Calculated properties

formula & space group & case & theory & remark & result \\
\hline
Mo3S2Se4Te2W & Pm & (2,2) superlattice & HSE06+D3 & doubtful: two programs disagree under rev-vdW-DF2 & theoretical E_gap 0.88 eV \\
AgPtCu2 & P2/m & 1 + 1 superlattice & WC & - & density of electronic states g(E) within roughly 0.4 eV on either side of the Fermi level 0.377 states/eV per atom \\
SrCaAu2Bi2 & P3m1 & 2 + 2 superlattice & r²SCAN & - & formation energy from the elements -0.80 eV per atom \\
BaSrCaSnO & Pmmm & 3 + 3 superlattice & GGA-PBEsol & - & formation energy from the elements -1.54 eV per atom \\
AsGe2P & Amm2 & (3,3) superlattice & LDA & - & mean atomic volume 18.8 Å³ per atom \\
MgZrCo4 & F-43m & - & PET-OMat-S (machine-learned potential) & - & formation energy from the elements -0.23 eV per atom \\
NbS4Ta & P-3m1 & (2,2) superlattice & LDA & - & formation energy from the elements -1.32 eV per atom \\
CoPt4Rh & Cmmm & (1,1) superlattice & r²SCAN & - & density of electronic states g(E) within roughly 0.4 eV on either side of the Fermi level 0.975 states/eV per atom; spin polarization P close to the Fermi level -19.04 %; maximum local spin moment 2.301 μB \\
PS2Te & P1 & - & HSE & - & theoretical E_gap 1.92 eV \\
GaLaTe2 & Pmn21 & - & MACE-MPA-0 (machine-learned potential) & - & Debye temperature derived from elastic moduli 201.3 K \\
S3Se3Ta2Te2 & Pm & (1,1) superlattice & HSE & - & formation energy from the elements -0.52 eV per atom \\
MoN2Ta2W & P4mm & (1,1) superlattice & LDA & - & density of electronic states g(E) within roughly 0.4 eV on either side of the Fermi level 0.278 states/eV per atom \\